DFT results

hybrid DFT (HSE06) gives the (010) surface plane of LaAs<sub>2</sub> (lanthanum diarsenide) (#14) (3.4 Å film) a calculated band gap of 0.00 eV.